DFT-r2SCAN gives CaGdTl2 (Amm2, #38) a magnetic moment per atom of 0.00 Bohr magnetons per atom.

r²SCAN+D4 predicts that LuTe3 (P21, #4) has a magnetic moment per atom of 0.00 Bohr magnetons per atom.

DFT-r2SCAN gives PbFCl-type CaHCl (P4/nmm) a magnetic moment per atom of 0.00 Bohr magnetons per atom.

DFT-r2SCAN predicts that SrCa2Al6C6 (P-31m, #162) has a magnetic moment per atom of 0.00 Bohr magnetons per atom.